Computed values

intermetallic Mg3IrNi2In3 (space group #189) by PBEsol → E_form -0.16 eV/atom
MgRh2Al (space group P4/mmm) by HSE06 → θD from the mean sound velocity 486.9 K
NbV3Pd8 (space group C2/m) by PBEsol → θD from the mean sound velocity 397.8 K
BaLaBS4 (space group #12) by EV93 → calculated lowest direct band-gap energy E_dir 2.332 eV